crystal & space group & system & functional & remark & result \\
\hline
P42/mnm RuO2(110) on P42/mnm MgF2(110) & - & - & r2SCAN+rVV10 & this method failed a lab check: work of separation & interface separation energy 1.90 J/m^2 \\
GaS on PdS2 & - & - & r2SCAN+rVV10 & - & binding energy between the layers 13.7 meV Å⁻²; d$_{int}$ 3.32 angstrom; dipole-induced potential step at the interface -0.0543 eV \\
TbZn(100) on strontium oxide (100) & - & - & r2SCAN+rVV10 with HSE06 band edges & this method failed a lab check: a barrier's change between two metals on one substrate; 4f levels left out & n-type SBH 0.358 eV; p-type SBH 4.42 eV \\
In0.25Ga0.75As0.75Sb0.25/Al0.625Ga0.375As0.375Sb0.625 on InP(001) & - & - & HSE06 + SOC & - & conduction band lineup (Al$_{0.625}$Ga$_{0.375}$As$_{0.375}$Sb$_{0.625}$ measured from In$_{0.25}$Ga$_{0.75}$As$_{0.75}$Sb$_{0.25}$) 0.801 eV; valence band lineup (In$_{0.25}$Ga$_{0.75}$As$_{0.75}$Sb$_{0.25}$ measured from Al$_{0.625}$Ga$_{0.375}$As$_{0.375}$Sb$_{0.625}$) 0.0490 eV; calculated bandgap of In$_{0.25}$Ga$_{0.75}$As$_{0.75}$Sb$_{0.25}$ 0.534 eV; calculated bandgap of Al$_{0.625}$Ga$_{0.375}$As$_{0.375}$Sb$_{0.625}$ 1.38 eV \\
cubic O$_{4}$SiV$_{2}$ & No. 227 & - & r2SCAN meta-GGA & - & magnetic moment 0.00 Bohr magnetons per atom \\
aluminum(100)/sodium bromide (100) & - & - & r2SCAN+rVV10 & - & shortest interatomic distance across the interface 3.37 angstrom; interfacial dipole shift 0.341 eV \\
YIrZn & P-62m & - & r2SCAN meta-GGA & - & magnetic moment 0.00 Bohr magnetons per atom \\
FeCo(110)/magnesium oxide (100), coincidence cell 2 & - & - & r2SCAN+rVV10 & - & shortest interatomic distance across the interface 2.24 angstrom; interfacial dipole shift 2.04 eV \\
erbium iridium boride (ErIrB$_4$) & Pbam, No. 55 & partner: Cu(001) & r2SCAN+rVV10 & - & W$_{ad}$ on Cu(001) (r²SCAN+rVV10) 3.23 J/m^2; W$_{ad}$/W$_{coh}$ with Cu(001) (r²SCAN+rVV10) 0.79; interface energy with Cu(001) (r2SCAN+rVV10) 1.92 J/m^2 \\
Fm-3m Pt(100) on Fm-3m BaTe(100) & - & - & r2SCAN+rVV10 & this method failed a lab check: work of separation & interface separation energy 1.81 J/m^2 \\
P63/mmc Tm(10-10) on Fm-3m CaS(100) & - & - & r2SCAN+rVV10 with HSE06 band edges & this method failed a lab check: a barrier's change between two metals on one substrate; 4f levels left out & n-type SBH 0.225 eV; p-type SBH 3.17 eV \\
Pt$_{3}$Te$_{4}$(0001)/cubic carbon(110) & - & - & r2SCAN+rVV10 & - & shortest interatomic distance across the interface 2.32 angstrom \\
P21212 Pd7Se4(100) on P63mc GaN(11-20) & - & - & r2SCAN+rVV10 & this method failed a lab check: work of separation & interface separation energy 1.76 J/m^2 \\
P63mc BeO(10-10) on C2/c CaGa4O7(20-1), fit 2 & - & - & r2SCAN+rVV10 with HSE06 band edges & - & valence band lineup (BeO measured from CaGa$_{4}$O$_{7}$) -0.845 eV; conduction band lineup (BeO measured from CaGa$_{4}$O$_{7}$) 4.27 eV \\
tantalum nitride (10$\bar{1}$0) [P$\bar{6}$2m] on gallium fluoride (01$\bar{1}$2) & - & - & r2SCAN+rVV10 with HSE06 band edges & this method failed a lab check: a barrier's change between two metals on one substrate & n-type SBH 1.44 eV; p-type SBH 6.32 eV \\
lithium telluride (111)/CaMg$_{2}$Sb$_{2}$(0001), coincidence cell 2 & - & - & r2SCAN+rVV10 & - & interface separation energy 0.444 J/m^2; shortest interatomic distance across the interface 2.65 angstrom; interfacial dipole shift -0.592 eV \\
ZnSeTe (Te content 68.75%)/zinc selenide heterojunction (substrate: ZnSe$_{0.8125}$Te$_{0.1875}$(001)) & - & - & HSE06 + SOC & - & conduction band lineup (ZnSe measured from ZnSe$_{0.3125}$Te$_{0.6875}$) -0.409 eV; valence band lineup (ZnSe$_{0.3125}$Te$_{0.6875}$ measured from ZnSe) 0.854 eV; calculated bandgap of ZnSe$_{0.3125}$Te$_{0.6875}$ 1.78 eV; calculated bandgap of ZnSe 2.22 eV \\
palladium(111)/tetragonal zirconia(101) & - & - & r2SCAN+rVV10 & - & shortest interatomic distance across the interface 2.08 angstrom; interfacial dipole shift 0.277 eV \\
P4mm BaTiO3(110) on Cc BiScO3(010) & - & - & r2SCAN+rVV10 & - & interface separation energy 1.96 J/m^2; shortest interatomic distance across the interface 1.94 angstrom \\
calcium zirconate (001)/tin dioxide (100) & - & - & r2SCAN+rVV10 & - & interface separation energy 2.15 J/m^2; shortest interatomic distance across the interface 2.04 angstrom; interfacial dipole shift -2.52 eV \\
titanium nitride (100)/potassium zinc fluoride (100) & - & - & r2SCAN+rVV10 & - & shortest interatomic distance across the interface 2.07 angstrom; interfacial dipole shift -0.0114 eV \\
indium nitride (0001)B on vanadium pentoxide (001), coincidence cell 2 & - & - & r2SCAN+rVV10 with HSE06 band edges & - & valence band lineup (InN measured from V$_{2}$O$_{5}$) 2.08 eV; conduction band lineup (InN measured from V$_{2}$O$_{5}$) -0.0700 eV \\
ZnCdSe (Zn content 12.5%)/magnesium selenide heterojunction (substrate: Zn$_{0.25}$Cd$_{0.75}$Se(001)) & - & - & HSE06 + SOC & - & conduction band lineup (MgSe measured from Zn$_{0.125}$Cd$_{0.875}$Se) 1.20 eV; valence band lineup (Zn$_{0.125}$Cd$_{0.875}$Se measured from MgSe) 0.833 eV; calculated bandgap of Zn$_{0.125}$Cd$_{0.875}$Se 1.44 eV; calculated bandgap of MgSe 3.47 eV \\
Ga$_{2}$AsP(100) [zincblende (110)] on silicon(100), coincidence cell 3 & - & - & r2SCAN+rVV10 with HSE06 band edges & - & valence band lineup (Ga$_{2}$AsP measured from Si) -0.294 eV; conduction band lineup (Ga$_{2}$AsP measured from Si) 0.350 eV \\